First-principles data

* KTlBi2S4 (P2/m): G0W0 with spin-orbit coupling computed band gap 0.8 eV
* Ag2PtO3 (C2/m): HSE computed band gap 1.2 eV
* NaAlWO₅ (Cc): HSE computed band gap 4.7 eV
* Sn2SiS4 (C2/c): HSE computed band gap 2.0 eV; vs expt.: Sn2SiS4 (monoclinic, P21/c): band gap 2.0 eV